* trigonal Nb₂W₄C₃N₃ (No. 156): DFT (r2SCAN) density of states N(E) averaged over approximately EF ± 0.4 eV 0.249 states/eV per atom, polycrystalline shear modulus in the Voigt-Reuss-Hill approximation 227.0 GPa, E_VRH 563.5 GPa, elastic tensor component C11 652.1 GPa, elastic tensor component C12 230.2 GPa, elastic tensor component C13 172.6 GPa
* pyrite-type PtBi2 (Pa-3): DFT (r2SCAN) density of states N(E) averaged over approximately EF ± 0.4 eV 0.347 states/eV per atom
* trigonal Cs₂FeF₆ (No. 164), spins ferromagnetic: DFT (PBEsol) density of states N(E) averaged over approximately EF ± 0.4 eV 0.432 states/eV per atom, spin polarisation near the Fermi level 43.59 %, maximum spin magnetic moment on a single atom 3.282 Bohr magnetons
* triclinic FeCo₃Pd (No. 2), +1.5% uniaxial strain along [010]: MS-B86bl density of states N(E) averaged over approximately EF ± 0.4 eV 0.790 states/eV per atom, spin polarisation near the Fermi level -63.74 %, maximum spin magnetic moment on a single atom 2.877 Bohr magnetons
* Ti3AlC2 (P63/mmc), +4.5% shear strain between [1-100] and [0001]: r2SCAN+D3(BJ) density of states N(E) averaged over approximately EF ± 0.4 eV 0.296 states/eV per atom, strain energy 10.55 meV atom⁻¹, shearing stress 5.965 GPa
* La3Rh4Ga4 (Immm): BEEF-vdW density of states N(E) averaged over approximately EF ± 0.4 eV 0.707 states/eV per atom
* Ta2TiWCo8 (P-4m2), at 6 GPa: N12 density of states N(E) averaged over approximately EF ± 0.4 eV 1.567 states/eV per atom, spin polarisation near the Fermi level -7.43 %, maximum spin magnetic moment on a single atom 0.270 Bohr magnetons
* HfRuGe (Pnma), -0.5% biaxial strain in the (100) plane: DFT (r2SCAN) density of states N(E) averaged over approximately EF ± 0.4 eV 0.355 states/eV per atom, strain energy 1.088 meV atom⁻¹, average in-plane stress (tensile positive) -2.005 GPa